First-principles data

r²SCAN gives monoclinic KZrS$_{2}$F in P2$_{1}$/m, monoclinic an average Bader charge of K of 0.87 e, an average Bader charge of Zr of 2.35 e, an average Bader charge of S of -1.22 e and an average Bader charge of F of -0.78 e. r²SCAN predicts that orthorhombic ordered Mg$_{0.75}$Cd$_{0.25}$O in Cmmm, orthorhombic has a bulk modulus B$_{0}$ of 159 GPa. r²SCAN+rVV10 predicts that trigonal Fr$_{2}$PaCl$_{6}$ in P$\bar{3}$m1, trigonal has a calculated band-gap energy of 1.3 eV. r²SCAN gives orthorhombic Ti$_{3}$BO in Cmcm, orthorhombic an average Bader charge of Ti of 1.18 e, an average Bader charge of B of -2.06 e and an average Bader charge of O of -1.47 e.